Calculated properties

## hexagonal Co6 Ge4 Sc1 in P6̄m2
r2SCAN results
electrons per atom (filled shells, Ge 4p): 3.1
band centre from the Fermi level (filled shells, Ge 4p): -4.00 eV